Calculated properties

ωB97X-D3(BJ) run on gaseous ReO3F⁺, doublet, cation of: fluorotrioxorhenium finished: highest O Hirshfeld spin population = 0.88, Hirshfeld spin population on the F atom = -0.01
ωB97X-D3(BJ) run on gaseous SbO2Br⁺, doublet, cation of: bromodioxoantimony finished: highest O Hirshfeld spin population = 0.96, Hirshfeld spin population on the Br atom = 0.02